We ran HSE06 hybrid DFT on a (1 0 1)-oriented surface of Bi₂SnGa₂ (space group I4/mmm, no. 139) (7.5 Å film) (remark: doubtful) and found that its density of states within about 0.2 eV of the Fermi level is 0.398 states/eV per atom.
We ran HSE06 hybrid DFT on a (110) film of ZrTaC (about 9 Å thick (on the ordered crystal's own axes)) and found that its density of states within about 0.2 eV of the Fermi level is 0.473 states/eV per atom.